DFT results

Task: estimate the SevenNet-0 (machine-learned potential) result for the (1 0 0) surface plane of cementite (Fe3C) (film thickness 12.5 Å).
Answer: surface energy σ 2.88 J/m^2